First-principles data

gas-phase reaction CH3NCHC(CH2)OH → CH2NCHC(CH2)OH + H by a collision-limit estimate on r2SCAN-D4//PBE0-D3(BJ) with Lindemann falloff (remark: not checked against measurements) → lg(k_upper / s⁻¹) at 300 °C, 100 Pa of N₂ -12.8
the gas-phase reaction Al(N(CH3)2)2Cp → Al(N(CH3)2)2 + Cp by a collision-limit estimate on CCSD(T)//PBE0-D3(BJ) with Lindemann falloff (remark: not checked against measurements) → lg(k_upper / s⁻¹) at 300 °C, 100 Pa of N₂ -8.5
gas-phase reaction IrH(PF3)4 → IrH(PF3)3 + PF3 by a collision-limit estimate on PBE0-D3(BJ) with Lindemann falloff (remark: not checked against measurements) → lg(k_upper / s⁻¹) at 300 °C, 100 Pa of N₂ 4.3
gas-phase reaction OCHCHCO → CHCHO + CO by a collision-limit estimate on PBE0-D3(BJ) with Lindemann falloff (remark: not checked against measurements; a species has a lower, rearranged form; the products need a change of spin) → lg(k_upper / s⁻¹) at 300 °C, 100 Pa of N₂ -14.2